* ordered Sc0.5Ga0.5N in #166: r2SCAN+rVV10 hole mass (harmonic mean over directions) 0.662 m_e, shear modulus (Hill average) 116.8 GPa, Young's modulus (Hill average) 299.5 GPa, elastic constant C11 449.2 GPa, elastic constant C12 142.2 GPa
* Cd4ZnS5 in Imm2: DFT-PBE hole mass (harmonic mean over directions) 0.314 m_e, shear modulus (Hill average) 19.70 GPa, Young's modulus (Hill average) 52.88 GPa
* marcasite-type RuP2: DFT (LDA) (remark: doubtful) hole mass (harmonic mean over directions) 0.256 m_e
* InGa2BN4 in #156: optB88-vdW hole mass (harmonic mean over directions) 0.585 m_e
* ordered Ge0.25Si0.75O2 in #12, +2% equibiaxial strain in (100), other strain components zero: DFT-PBE hole mass (harmonic mean over directions) 1.332 m_e
* SnC2Si9 in P3: GLLB-SC hole mass (harmonic mean over directions) 0.344 m_e
* GaIn2Se3, freestanding sheet, uniaxial strain of +1% parallel to the shortest primitive vector: GLLB-SC hole mass (harmonic mean over directions) 3.408 m_e
* BeCd2ZnSe4 in Pm, -0.75% biaxial strain in the (100) plane: revPBE hole mass (harmonic mean over directions) 0.297 m_e
* NbYO4 in #14: DFT (LDA) hole mass (harmonic mean over directions) 4.180 m_e
* cubic ZrPbO3: DFT (LDA) (remark: doubtful) hole mass (harmonic mean over directions) 1.609 m_e
* Hf4Bi2LiNaO12 in #6: DFT-PBEsol hole mass (harmonic mean over directions) 0.931 m_e
* Sc2GeSiO7 in #8, +2.4% isotropic strain within the (010) plane: DFT-PBE hole mass (harmonic mean over directions) 2.419 m_e, energy relative to the unstrained cell 9.309 meV/atom, mean in-plane stress, positive in tension 5.209 GPa
* SnSb2Te4, freestanding sheet, biaxial strain ε_∥ = +0.75%: DFT-PBE hole mass (harmonic mean over directions) 0.419 m_e
* SrLi2GeS4 in #121, +1.6% isotropic strain within the (001) plane: PBE+D3 hole mass (harmonic mean over directions) 0.773 m_e, energy relative to the unstrained cell 2.743 meV/atom, mean in-plane stress, positive in tension 1.294 GPa
* cubic SrTiO3 in Pm-3m: DFT-PBEsol (remark: doubtful) hole mass (harmonic mean over directions) 1.140 m_e
* GaAlS3 in Cc, +1.5% biaxial strain in the (001) plane: DFT-r2SCAN hole mass (harmonic mean over directions) 1.483 m_e, energy relative to the unstrained cell 1.753 meV/atom, mean in-plane stress, positive in tension 0.944 GPa
* ordered PbS0.2Te0.8 in #139: DFT-PBE hole mass (harmonic mean over directions) 0.141 m_e
* Zn2CdS3 in #156: DFT-PBEsol hole mass (harmonic mean over directions) 0.460 m_e
* GeBi2Te4 in #160: optB88-vdW hole mass (harmonic mean over directions) 0.292 m_e
* Ti2BaSrO6 in #38: DFT-PBE (remark: doubtful) hole mass (harmonic mean over directions) 1.328 m_e
* ordered Sc0.25Al0.75N in #8: DFT-r2SCAN (remark: doubtful) hole mass (harmonic mean over directions) 2.021 m_e
* Ti2BiKO6 in #123, at 5 gigapascals: DFT-PBEsol (remark: doubtful) hole mass (harmonic mean over directions) 1.493 m_e
* Lu2C2O7 in #12: DFT-PBEsol (remark: doubtful) hole mass (harmonic mean over directions) 1.883 m_e
* Cs2Pb2Cl3I3 in Pmm2: DFT-PBE hole mass (harmonic mean over directions) 0.269 m_e
* Sn2Ni2ZrHf in #160, -1% strain applied along the [0001] axis: DFT-PBE hole mass (harmonic mean over directions) 0.588 m_e, energy relative to the unstrained cell 1.096 meV/atom, uniaxial stress, positive in tension -1.835 GPa
* IrLiCs2C6N6 in #225, +1.2% isotropic strain within the (001) plane: DFT-PBEsol (remark: doubtful) hole mass (harmonic mean over directions) 2.185 m_e
* ordered W0.5Mo0.5Te2 in #187, +3.6% shear, axes [1-100] and [0001]: rev-vdW-DF2 (remark: doubtful) hole mass (harmonic mean over directions) 1.441 m_e
* Na2KAsO4 in #121: PBE+D3(BJ) (remark: doubtful) hole mass (harmonic mean over directions) 4.355 m_e
* InScYN3 in #156: DFT (LDA) (remark: doubtful) hole mass (harmonic mean over directions) 0.414 m_e
* ScLiCs2Cl6 in #166: DFT (LDA) hole mass (harmonic mean over directions) 1.404 m_e
* ordered In1.5Ga0.5O3 in #146: DFT-PBEsol (remark: doubtful) hole mass (harmonic mean over directions) 1.679 m_e
* ordered SnS1.25Se0.75 in #8, -2.4% equibiaxial strain in (001), other strain components zero: DFT-PBEsol (remark: doubtful: the gap is so narrow that the bands may be inverted) hole mass (harmonic mean over directions) 0.652 m_e